Computed values

Formula & Symmetry & Case & Method & Remark & Result \\
\hline
ZnCuAgSiTe4 & I-4 & - & GGA-PBEsol & - & unit-cell edge length a 6.037 Å; c 12.08 Å; calculated density 5.848 g cm⁻³; mean nearest-neighbour (NN) spacing 2.574 Å \\
CrHf8 & I4/mmm & - & GGA-PBEsol & - & atomic volume 20 A^3/atom \\
Co2Ru2NbAl & Imm2 & - & GGA-PBEsol & without LO-TO splitting & ω_max(Γ) 380 cm^-1 \\
LuYSb & P4/nmm & on the lattice of YScSb & r²SCAN & - & elastic stiffness constant C33 193.1 GPa; elastic stiffness constant C44 41.95 GPa; VRH Poisson's ratio 0.267; longitudinal acoustic velocity (polycrystalline average) 4.283 km s⁻¹; shear sound speed (polycrystalline) 2.415 km s⁻¹; θD from elastic constants 271.1 K \\
Mo2Al3 & I4/mmm & at 3 GPa & r²SCAN & - & 589 nm reflectivity 54.69 %; index of refraction at 589 nm 3.510; k (589 nm) 3.262; index of refraction at 193 nm 2.202; k (193 nm) 2.841 \\
Cr5W4Nb & P4/mmm & - & GGA-PBEsol & - & formation energy 0.0 eV per atom \\
SnGa2CdAs4 & I-42m & - & GGA-PBEsol & - & frequency of the lowest Γ-point optical mode (negative values denote imaginary frequencies) 53.94 cm^-1 \\
LiCu3Au4 & I4/mmm & - & GGA-PBEsol & - & formation energy -0.2 eV per atom \\
Zr4ZnC2Bi & P-6m2 & - & vdW-DF-cx & - & DOS near EF (about ±0.2 eV) 0.594 states/eV per atom \\
NiPdFe & Imm2 & - & PET-OMat-S (machine-learned potential) & without LO-TO splitting & ω_max(Γ) 253 cm^-1 \\
ZnHg5Se5Te & P3 & +3% biaxial strain in the (0001) plane & OFR2 & - & strain energy per atom 12.71 meV/atom; average in-plane normal stress (+ tensile, − compressive) 2.341 GPa \\
BaLaTi2N5 & P4/mmm & +1.5% uniaxial strain along [001], other dimensions held & GGA-PBEsol & - & DOS near EF (about ±0.2 eV) 0.604 states/eV per atom; strain energy per atom 1.890 meV/atom; uniaxial stress (tension positive) 3.358 GPa \\